First-principles data

GaN (gallium nitride), point defect v_N, charge +2, spin 1/2, about C3v symmetry, nucleus: Ga with 4 N at 1.93 to 1.98 Å, 3.05 Å from the atom with the most spin, mean of 6 alike
functional: DFT-HSE06
remark: this charge is never the stable one; rough, as it's sensitive to the k-mesh; the isotropic part lacks core polarization
principal value of A(⁶⁹Ga) closest to zero: 18.8 MHz
⁶⁹Ga principal hyperfine coupling constant (second largest in magnitude): 19.1 MHz
gallium-69 hyperfine parameter along the principal axis of strongest coupling: 23.1 MHz